DFT results

r²SCAN+rVV10 run on pristine Cu(111), Cl atom (bonded to Hf, and to Cu of the surface; one of 3 alike) of intact adsorbed HfCl4, at a coverage of 1.14/nm² finished: bond length Cl-Hf = 2.47 Å, bond length Cl-Cu (to the surface) = 2.43 Å, height above the adsorbate-free surface's top heavy atom = 2.4 Å
PBEsol ΔSCF on r²SCAN+rVV10 geometries run on pristine Rh(111), F atom (in F5Mo; bonded to Mo, and to Rh of the surface; F-Mo 1.94 Å, F-surface Rh 2.27 Å; one of 2 alike) of the adsorbed product of the step MoF6 → MoF5* + F*, at a coverage of 1.01/nm² (remark: its lab check passed, but had no case like this; the product may have lower forms) finished: core-level F 1s binding energy (from the Fermi level, calibrated to one measured line) = 683.84 eV
HISS run on wurtzite gallium mononitride (#186), Sc-vacancy pair (Sc_{Ga}–V_{Ga}), total magnetization (μB): 1 for q = -2, 0 for q = -3 (remark: from an extrapolated curve; such barriers missed their lab check, and real ones can be far lower) finished: classical capture barrier from the configuration-coordinate curves (hole capture at charge -3) = 1.50 eV
r²SCAN on r²SCAN+rVV10 geometries run on Al-for-Hf substitution at the (100)-plane 180° ferroelectric domain wall in o-phase (Pca2_1) HfO2, with the tetragonal pattern reversed and the polar layers in register, charge -1, defect at (0, 0, 0) of the non-polar parent's cell, one defect per 51 Å² of wall (remark: not checked against measurements; the wall slides freely from some places; the wall is held partway through a step, so it depends on the defects' spacing; uncorrected for its images' field, which can attract the wall) finished: binding energy to the wall (positive if they attract) = 0.277 eV
r²SCAN on r²SCAN+rVV10 geometries run on bare (-111) surface of monoclinic ZrO2, Cl atom (in AlCl2; bonded to Al, and to Zr of the surface) of reacted AlCl3 (split into AlCl2 (on O and Zr) and Cl (on Zr)), at a coverage of 0.75/nm² (remark: other products may be lower) finished: Bader charge of Cl (ground state) = -0.79 e, Bader charge of Cl (with the core hole, counting its charge) = -0.01 e, adsorbate's gain of Bader electrons with the core hole (which overstates the charge transfer) = 0.18
DLPNO-CCSD(T)/CBS//B3LYP-D4 plus ωB97M-V/SMD solvation run on aqueous reaction HOOCCOOH + Ti(OH)3(NHTi(OH)3) → Ti(OH)3(OC(O)(C(O)(OH))) + Ti(OH)3(NH2), un-ionized molecules at 1 M in pure water, without explicit solvation (remark: checked against only a few measurements) finished: Gibbs energy of reaction at 25 °C = -73.2 kJ/mol
harmonic transition-state theory on RPBE//rev-vdW-DF2 run on SiCl2CH3* → CH3* + SiCl2* on Co(0001) finished: log10 of the forward rate constant in s⁻¹ (200 °C) = 2.8, log10 of the forward rate constant in s⁻¹ (300 °C) = 4.4, log10 of the forward rate constant in s⁻¹ (400 °C) = 5.6, log10 of the backward rate constant in s⁻¹ (300 °C, per site at unit coverages) = 6.8
HSE06 on r²SCAN geometries run on amorphous InGaZnO4, O atom (bonded to 1 In, 1 Ga and 1 Zn; 3.04 Å from the defect) at interstitial H (charge -1; as H on metal; nearest metals Zn at 1.7 Å, In at 1.9 Å, Zn at 2.6 Å, Zn at 3.4 Å and Ga at 3.4 Å) (remark: such values missed their lab check; a learned potential made the glass; usually not the lowest form at this charge) finished: quadrupole coupling C_Q of ¹⁷O = 3.74 MHz
ωB97M-V//PBE0-D3(BJ) run on the gas-phase reaction Rh(Me-amd)(cod) → Rh(Me-amd) + cod, Me-amd: N,N'-dimethylacetamidinato, cod: 1,5-cyclooctadiene (remark: not checked against measurements; unsure, as CCSD(T) disagrees; a ground state's spin is unsure) finished: bond dissociation enthalpy at 298 K = 346.7 kJ/mol, Gibbs energy of reaction at 298 K and 1 bar = 282 kJ/mol, Gibbs energy of reaction at 500 K and 1 bar = 237 kJ/mol, Gibbs energy of reaction at 700 K and 1 bar = 193 kJ/mol
r²SCAN run on iridium (#225), W on a lattice site (W_{Ir}) finished: relaxation volume (216-site supercell) = 1.4 Å³, distance from the defect atom to the nearest Ir atom = 2.70 Å, Bader charge of the W defect atom = 1.37 e
DD-PBE0 run on interstitial O2 molecule in 5:1:6 amorphous In-Ga-Zn oxide (ratio In:Ga:Zn), void-edge site that at charge 0 holds triplet O2 bound end-on to Zn, O–Zn = 2.27 Å, distal O not bonded to a metal (remark: a learned potential made the glass; not checked against measurements, and a related check on crystals missed; one site in one model) finished: effective correlation energy U = 0.30 eV
r²SCAN+rVV10 run on scandium-doped wurtzite AlN (41.7% of cation sites), (0001) film, -3% epitaxial strain, one Al28Sc20N48 SQS supercell (remark: not checked against measurements) finished: static permittivity perpendicular to c (at fixed strain) = 9.57, static permittivity along c (at fixed strain) = 11.74
RPBE//rev-vdW-DF2 run on reaction 3 Ir(EtCp)(cod)(g) + 5/2 Si2H6(g) → Ir3Si5(s) + 3 cyclo[C(CHCH3)CHCHCHCH](g) + 3 CHCCCH(g) + 6 C2H2(g) + 18 H2(g), cod: 1,5-cyclooctadiene (remark: this method missed its lab check, putting depositions too far uphill) finished: electronic reaction energy = 23.18 eV, reaction free energy with each gas at 1 bar (200 °C) = 2.52 eV, reaction free energy with each gas at 1 bar (300 °C) = -1.06 eV, reaction free energy with each gas at 1 bar (400 °C) = -4.68 eV
transition-state theory on ωB97M-V//PBE0-D3(BJ) run on the gas-phase reaction SiMe2Cl2 + NH3 → SiMeCl2(NH2) + CH4 (remark: not checked against measurements; the barrier from the reactants' complex may be much higher) finished: log10 of the rate per molecule in s⁻¹ under 100 Pa of the co-reactant (200 °C) = -19.6, log10 of the rate per molecule in s⁻¹ under 100 Pa of the co-reactant (300 °C) = -15.7, log10 of the rate per molecule in s⁻¹ under 100 Pa of the co-reactant (400 °C) = -13.0
r²SCAN run on amorphous InGaZnO_x (In/Ga/Zn molar ratio 1/1/4), O atom (bonded to 2 In and 1 Ga; 3.28 Å from the defect) at an O vacancy (charge +2; the missing O was bonded to 2 In and 2 Zn; nearest metals Zn at 2.4 Å, In at 2.4 Å, In at 2.4 Å, Zn at 2.9 Å and Zn at 3.4 Å) (remark: such values missed their lab check; a learned potential made the glass) finished: quadrupole coupling C_Q of ¹⁷O = 4.61 MHz, field-gradient asymmetry η = 0.49
r²SCAN run on α-AlF3 (R-3c), Ta on Al's site (remark: the spin is unsure) finished: local moment on the Ta atom (charge 0, in its PAW sphere) = 1.54 μB, local moment on the Ta atom (charge -1, in its PAW sphere) = 0.74 μB, local moment on the Ta atom (charge -2, in its PAW sphere) = 1.36 μB
optB88-vdW//r²SCAN+rVV10 run on bare W(110), bis(diethylamino)silane adsorbed on a full inhibitor layer of aniline (bound by aniline → C6H6N* + ½ H2; 2.0 per nm²), less one molecule per cell,, 1.48 nm² cell (remark: not checked against measurements) finished: molecular adsorption energy (negative if bound) = -3.61 eV
transition-state theory on ωB97M-V//r²SCAN+rVV10 with a CCSD(T) cluster correction run on otherwise H-covered Ge(001)-2×1, strained by −3.0% in its plane, reaction Cl* + H* → HCl(g) (recombinative desorption; both atoms leave one Ge atom) with both atoms from the first of two neighbouring top atoms that aren't dimerised (GeH-Cl and GeH-H), 2.41 nm² cell (remark: r2SCAN+rVV10 missed its lab check on barriers) finished: log10 of the rate constant of crossing the barrier in s⁻¹ (300 °C) = -4.3, log10 of the rate constant of crossing the barrier in s⁻¹ (400 °C) = -1.6, log10 of the rate constant of crossing the barrier in s⁻¹ (500 °C) = 0.4
r²SCAN ΔSCF on r²SCAN+rVV10 geometries run on low-cristobalite SiO2 (101) facet terminated by single silanols at 4.9/nm², Ge atom (bonded to 4 F, and to O of the surface) of intact adsorbed GeF4, at a coverage of 0.61/nm² (remark: its lab check passed, but had no case like this; a 3p hole stands in for the 3d one; at best metastable, as a reacted form is lower) finished: core-level Ge 3d5/2 binding energy (from the vacuum level of the adsorbate-free surface, calibrated to one measured line) = 39.30 eV
transition-state theory on HSE06-D3(BJ)//r²SCAN+rVV10 run on Cu2O(100) with 5.6 bridging OH per nm² (a model of copper's native oxide), reaction HfCl4 → HfCl3* + Cl* at a full inhibitor layer of ethanol (bound by EtOH + OH* → C2H5O* + H2O; 5.6 per nm²), less one molecule per cell,, 1.43 nm² cell, gas at 10 Pa (remark: not checked against measurements; a higher saddle may lie on the way; a product has no bond to the surface, and might desorb; the product can fall back, so it assumes a further step that takes 1 s; with estimated vibrations) finished: log10 of the net rate per site in s⁻¹, ignoring competing reactions (150 °C) = 4.2, log10 of the net rate per site in s⁻¹, ignoring competing reactions (250 °C) = 3.9, log10 of the net rate per site in s⁻¹, ignoring competing reactions (350 °C) = 1.7
r²SCAN with semicore states run on a-InGaO (In:Ga = 3:1), In atom (bonded to 4 O at 2.01 to 2.18 Å), defect-free, melt-quenched sample 2 (remark: such values missed their lab check, which had only other elements; a learned potential made the glass) finished: quadrupole coupling C_Q of ¹¹⁵In = -338 MHz
RPBE//rev-vdW-DF2 run on SiH4(ads) → SiH3(ads) + H(ads) on C54 TiSi2(111) (Si termination, CH3CH(CH3)O precoverage 4.4 nm⁻²), slab cell with a surface area of 1.36 nm² (remark: the layer has a lower arrangement that the search missed; the surface itself rearranges; counts from the reactant's rearranged layer; the top may be too high, as its layer is in a higher form than the reactant's; the search may have missed a lower arrangement of the layer) finished: energy of the transition state relative to the gas-phase reactant = 1.59 eV
r²SCAN+rVV10//rev-vdW-DF2 run on dissociation of cyclo[C(CH2CH3)CH2CH2CH2CH2]* into cyclo[C(CH2CH3)CH2CH2CH2CH]* and H* on the Ru/Si-terminated (110) slab of CsCl-type RuSi (remark: not checked against measurements) finished: reaction energy (each species adsorbed separately) = -0.12 eV
optB88-vdW//rev-vdW-DF2 run on the reaction CH3CH2OH* + F* → CH3CH2O* + HF* on Mo(110) (remark: the same calculation in rev-vdW-DF2 missed its lab check; a lower minimum lies just before the saddle) finished: activation barrier from the separately adsorbed reactants = 0.42 eV